HSE06 run on ordered In1.5Ga0.5S1.5Se1.5 in R3, -1% biaxial strain in the (0001) plane finished: mean atomic volume = 22.5 A^3/atom